First-principles data

formula  symmetry  theory  calculated energy band gap [eV]
Na2HgSiS3Te  Cm  DD-RSH-CAM  2.17